[DFT (r2SCAN)] R3m-phase InGaZnO4 doped on the Ga site at Te/(Te + Ga) = 11.1 at.% (1.4×10²¹ Te atoms/cm³), periodically doped crystal, Ga and Zn segregated by layer, neutral dopants in a Cs configuration, cell held at the pristine r2SCAN size and shape, no spin-orbit interaction (remark: not checked against measurements; another form is close in energy, and other methods may prefer it): mean energy of the minority-spin Te p level in the conduction band (above the valence band edge) = 2.66 eV, bottom of the minority-spin Te p level in the conduction band (above the valence band edge) = 2.56 eV, top of the minority-spin Te p level in the conduction band (above the valence band edge) = 2.71 eV, filling of the minority-spin Te p level in the conduction band = 0.0 %, share on Te of the minority-spin Te p level in the conduction band = 49 %